DFT results

## GaAlAs2 (P-4m2) with C on 3.12% of the Ga sites (3.4×10²⁰ cm⁻³), ordered alloy, periodic array of neutral dopants, at the undoped r2SCAN lattice, no spin-orbit coupling
DFT-r2SCAN results
remark: not checked against measurements
computed Δ(EC − EV) on doping for the host-like band edges: 0.030 eV

## amorphous ternary oxide containing gallium and zinc in a mole ratio of 1 to 1, O atom (bonded to 2 Ga and 1 Zn; to 2 Ga and 2 Zn without the defect; 2.86 Å from the defect) at an O vacancy holding two H (charge 0; as two H on metals; the missing O was bonded to 2 Ga and 1 Zn; nearest metals Ga at 1.7 Å, Ga at 2.9 Å, Ga at 3.1 Å, Zn at 3.6 Å and Ga at 3.7 Å)
DFT-r2SCAN results
remark: not checked against measurements; a learned potential made the glass; includes a lasting rearrangement of the glass; with the core hole its sign may differ
ΔEB(O 1s, initial state) with respect to the pristine-film O average: 0.29 eV
initial-state O 1s core-level shift (CLS) from the same atom's binding energy in the pristine structure: -0.24 eV

## (0001) face of 4H-SiC with each surface silicon capped by a single OH group, band of the Si-O stretch of OH bonded to Si (the higher in wavenumber of 2 such; one mode per cell) at the reacting site before the step O-H* + MoO2Cl2 → O-MoO2Cl* + HCl, 1.0 nm² supercell
r²SCAN+rVV10 results
remark: not checked against measurements; an idealized termination
infrared band strength per cell for out-of-plane polarisation: 290 km/mol

## diffusion of B along the Σ11 (113)[1-10] symmetric tilt GB in fcc Ir
DFT-r2SCAN results
remark: this method missed its lab check
interstitial B migration energy along [1-10]: 2.16 eV
interstitial B migration energy along [33-2]: 2.63 eV

## amorphous Ga-Zn oxide (Ga:Zn = 1:2), Zn atom (bonded to 4 O; 3.95 Å from the defect) at an O vacancy (charge 0; the missing O was bonded to 3 Ga; nearest metals Ga at 1.4 Å, Ga at 1.7 Å, Ga at 2.4 Å, Zn at 3.4 Å and Zn at 3.7 Å)
DFT-r2SCAN results
remark: such values missed their lab check; a learned potential made the glass; includes a lasting rearrangement of the glass
nuclear quadrupole coupling constant C_Q of ⁶⁷Zn: 31.3 MHz
asymmetry parameter η of the electric field gradient tensor: 0.24

## interfacial diffusion of Sn at the Cu(111)/α-Al2O3(0001) coincidence interface with Al termination, 13:4 lattice match, 13.9° rotation, strains of -4.2% and -4.2% in Al2O3
RPBE results
remark: the same calculation in r2SCAN missed its lab check; an idealized interface; metastable, as the host can rebuild around the defect; the cell's two interfaces act on each other across the thin layer
energy of the Sn interstitial/interstitialcy relative to the lowest-energy Sn configuration there: 0.95 eV

## wurtzite GaN (space group P63mc), Li on Ga's site next to interstitial H, charge +1, spin 1, about Cs symmetry, nucleus: Ga with 4 N at 1.91 to 1.99 Å and 1 Li at 2.59 Å, 1.99 Å from the atom with the most spin, mean of 2 alike
DFT-HSE06 results
remark: the isotropic part lacks core polarization
isotropic hyperfine parameter a(⁶⁹Ga): -50.4 MHz
axial hyperfine coupling constant b of ⁶⁹Ga (with A∥ = a + 2b): 1.68 MHz

## Zn2SnO4 (space group P4122), Pd on Sn's site
r²SCAN with HSE06 band edges results
ZPL of the conduction-band-to-defect transition (initial charge state +1): 2.39 eV
relaxation energy for electron capture in charge state +1: 0.30 eV
emission linewidth at 300 K for electron capture by the +1 charge state: 0.29 eV

## Ag at the coherent interface of Ir(111) with Ru(0001), one solute atom per 0.77 nm², matched at 1:1 surface cells, rotated by 0°, Ru strained by 0.5% and 0.5%
DFT-r2SCAN results
remark: this method missed its lab check; an idealized interface, with no sites tried inside the Ru; the conductor would break within itself first
effect of solute on work of separation, per solute atom, Rice-Wang (positive = cohesion-enhancing, negative = embrittling), Ru-side fracture surface carrying the solute: -1.31 eV
work of separation with solute minus that without, per area (solute on the Ru side of the fracture): -0.27 J m⁻²

## adsorbed NO on Mo(110) with preadsorbed CO at 10.7 per nm², 1.12 nm² surface supercell
optB88-vdW//rev-vdW-DF2 results
remark: the same calculation in rev-vdW-DF2 missed its lab check on clean surfaces
chemisorption or physisorption energy (negative if bound): -2.39 eV
ΔΔE_ads vs. clean surface (positive = weaker binding): 1.42 eV

## fluorinated ZnO(10-10) surface of wurtzite, 11.9 F per nm², Cl atom (bonded to 2 Zn of the surface) of reacted BCl3 (split into BCl2 (on O) and Cl (on Zn)), areal coverage of 0.75 per square nanometer
PBEsol ΔSCF on r²SCAN+rVV10 geometries results
remark: its lab check passed, but had no case like this; the surface is metastable, as it has a lower form; other products may be lower
Cl 2p3/2 BE (vs. E_vac of the adsorbate-free surface, one-point calibration to experiment): 205.64 eV

## tetragonal GeO2, chromium incorporated on the germanium sublattice, total magnetic moment 2 μB for q = 0 and 3 μB for q = -1
r²SCAN + one-dimensional multiphonon theory with HSE06 coupling results
remark: from an extrapolated curve; other routes probably dominate; such values missed their lab check badly, and real capture can be far faster
hole-capture cross section of the -1 charge state at 300 K, direct multiphonon process: 1.1e-14 cm²

## corundum (Al2O3), magnesium-nitrogen pair (Mg_{Al}–N_{O}), charge 0, spin 1, about C1 symmetry, nucleus: O with 4 Al at 1.85 to 2.01 Å, 2.63 Å from the atom with the most spin
DD-PBE0 on HSE06 geometries results
¹⁷O Fermi contact term: -5.12 MHz
¹⁷O anisotropic HFCC A_aniso (A∥ = A_iso + 2A_aniso): -4.04 MHz
nuclear quadrupole coupling constant of ¹⁷O: 2.04 MHz
N↑ − N↓ in the atom's Voronoi cell: 0.040 electrons

## the reaction CCHCH2O* → CCHCHO* + H* on Pt(111)
rev-vdW-DF2 results
remark: this method missed its lab check
activation barrier relative to the adsorbed reactant: 0.46 eV

## GaMe3 adsorbed on amorphous Si3N4 with 4.3 F and 4.3 NH per nm², coverage 0.86 per nm², intact
RPBE-D3//r²SCAN+rVV10 results
remark: not checked against measurements; one small patch, and a learned potential made the glass; the surface is metastable, as it has a lower form
E_slab+ads − E_slab − E_ads,free: -0.65 eV

## anatase (TiO2), cobalt incorporated on the titanium sublattice, charge -1, spin 2, about Cs symmetry, nucleus: Co with 6 O at 1.88 to 2.09 Å, part of the defect and with the most spin
r²SCAN on HSE06 geometries results
N↑ − N↓ in the atom's Voronoi cell: 3.067 electrons